Calculated properties

* ordered In₀.₁₂₅Al₀.₈₇₅N [Cm, no. 8], As_Al defect, ordered alloy, Wyckoff position 2a, coordinated by 4 N at an average distance of 1.91 Å: DD-RSH-CAM highest thermodynamically stable charge state 2 e, lowest stable charge state q -2 e
* beta-Ga₂O₃ [C2/m, no. 12], As_O defect, at the 4i position with 3 Ga nearest neighbours at 1.87 Å on average: r2SCAN with HSE06 band edges (remark: a further charge may be stable; this method missed its lab check) highest thermodynamically stable charge state 5 e, lowest stable charge state q -1 e
* Zr-site W in free-standing 1T-ZrSe₂ single layer: HSE06 q_max (stable charge states) 1 e, minimum stable defect charge q_min -1 e
* YAl3N4 [Cm], Ga on Y's site, an ordered alloy: DD-RSH-CAM (remark: the carriers may be the host's own; a charge may not be stable) highest thermodynamically stable charge state 2 e
* substitutional V at the W site in freestanding monolayer 2H-WSe₂ under 4% biaxial tensile strain: dielectric-dependent range-separated hybrid r2SCAN q_max (stable charge states) 1 e, minimum stable defect charge q_min -1 e
* paratellurite (TeO₂), Hᵢ defect: DD-RSH-CAM (remark: not checked against measurements) highest thermodynamically stable charge state 1 e, lowest stable charge state q -1 e
* α-quartz GeO₂, Fe_Ge defect: DD-RSH-CAM (remark: the carriers may be the host's own; a charge may not be stable; this method missed its lab check) highest thermodynamically stable charge state 2 e
* MgAl₂O₄ spinel, La_Mg defect: r2SCAN with HSE06 band edges (remark: a further charge may be stable; this method missed its lab check) highest thermodynamically stable charge state 1 e, lowest stable charge state q 0.00 e
* cubic Dy₂O₃, Taᵢ defect: r2SCAN with HSE06 band edges (remark: a lower state may be missing) highest thermodynamically stable charge state 5 e, lowest stable charge state q -1 e
* ZnInGaO₄ [R3m, no. 160], Gd_Zn defect: HSE06 (remark: a further charge may be stable; this method missed its lab check) highest thermodynamically stable charge state 1 e, lowest stable charge state q 0.00 e
* zinc-blende AlP [F4̄3m, no. 216], Clᵢ defect: HSE06 (remark: a lower state may be missing; this method missed its lab check) highest thermodynamically stable charge state 1 e, lowest stable charge state q -1 e
* HfO2 [P42/nmc], Ca on Hf's site: DD-RSH-CAM (remark: a further charge may be stable) highest thermodynamically stable charge state 0.00 e, lowest stable charge state q -2 e